HgMnO₃ in Pm3̄m, no. 221 by DFT (PBE) (remark: doubtful) → electronic density of states near the Fermi level (within about 0.4 eV) 0.336 states/eV per atom, DOS spin polarization near E_F 62.02 %